Computed values

LDA predicts that hexagonal LuGaO3 [P6_3/mmc] (+0.5% (0001) biaxial strain) (remark: doubtful: it includes the strain energy of another functional's geometry) has a strain energy of 1.386 meV atom⁻¹.
SCAN gives CuAu-type InGaAs2 (+1.5% (001) biaxial strain) a strain energy of 3.323 meV atom⁻¹ and a mean in-plane stress (negative in compression) of 1.514 GPa.